First-principles data

Task: estimate the r²SCAN result for Mn₂SiO₅ in C2/c.
Answer: ρ_calc 4.05 g/cm^3, ΔE vs. competing phases 57 meV per atom and E_coh 5.54 eV per atom